{"compound": "ordered Sn0.75Ge0.25S2", "system": "2D sheet, +3% uniaxial strain along the shortest lattice vector", "method": "PBE", "effective mass of electrons [m0]": 0.42}
{"compound": "B5AlN6", "space_group": "R3, No. 146", "method": "r2SCAN", "effective mass of electrons [m0]": 0.45}
{"compound": "double perovskite dicesium sodium yttrium hexachloride", "system": "1 GPa", "method": "GLLB-SC", "effective mass of electrons [m0]": 1.27}
{"compound": "AlB3N3P", "space_group": "Pmm2, No. 25", "system": "4.5 GPa", "method": "LDA", "effective mass of electrons [m0]": 0.34}
{"compound": "Al6PAs5", "space_group": "Pm", "system": "-4.5% biaxial strain in the (001) plane", "method": "LDA", "effective mass of electrons [m0]": 0.30}
{"compound": "yttrium orthotantalate", "space_group": "P-4m2, No. 115", "method": "PBE", "remark": "doubtful", "effective mass of electrons [m0]": 0.71}
{"compound": "rubidium bismuth oxide RbBiO2", "space_group": "R-3m, No. 166", "method": "r2SCAN+SOC", "effective mass of electrons [m0]": 0.35}
{"compound": "copper cobalt aluminum selenide CuCo4AlSe8", "space_group": "F-43m, No. 216", "system": "-1.5% axial strain in the [111] direction", "method": "PBE", "remark": "doubtful: the gap is so narrow that the bands may be inverted", "effective mass of electrons [m0]": 0.99}
{"compound": "lutetium yttrium oxide LuYO3", "space_group": "P3m1, No. 156", "method": "PBE", "effective mass of electrons [m0]": 0.80}
{"compound": "TiSn2S6", "space_group": "P-3m1", "system": "+0.8% biaxial strain in the (0001) plane", "method": "PBE+D3(BJ)", "effective mass of electrons [m0]": 1.02}
{"compound": "barium strontium titanium oxide Ba2SrTi3O9", "space_group": "Amm2, No. 38", "method": "PBE", "effective mass of electrons [m0]": 0.79}
{"compound": "W2TeO9", "space_group": "Cmmm, No. 65", "method": "LDA", "remark": "doubtful", "effective mass of electrons [m0]": 0.24}